According to PBEsol+SOC, PRhF₆ in R3̄, no. 148 has a computed E_gap of 0.99 eV.

According to PET-OMat-S (machine-learned potential), ordered MgSe₀.₅Te₀.₅ in R3m, no. 160 (-3.6% (0001) biaxial strain, out-of-plane dimension fixed) (remark: without LO-TO splitting) has a top zone-centre optical mode of 316 1/cm.